First-principles data

Task: estimate the r²SCAN result for TaNiBe2B2 in Cmmm.
Answer: shear modulus 168 GPa and Young's modulus 407 GPa

Task: estimate the r²SCAN result for Pd2AgGa in P4/mmm.
Answer: E_compound − E_competing phases 30 meV/atom and DOS at the Fermi level 0.28 per eV per atom

Task: estimate the PBEsol+DMFT at 600 K result for KMnCl3 (potassium manganese chloride) in P4/mbm.
Answer: magnetic-ion share of the DMFT DOS at the gap edge where that share is smaller (0 if gapless or if a wide band sets the gap) 0.0 % and average long-lived magnetic moment of the Mn atoms from DMFT 4.9 μ_B

Q: What does r²SCAN give for Zr3Mn3C in Fd-3m?
A: The calculated density is 6.42 g/cm³, the E_compound − E_competing phases is 49 meV/atom, the energy of cohesion is 5.29 eV atom⁻¹ and the DOS at the Fermi level is 0.53 per eV per atom.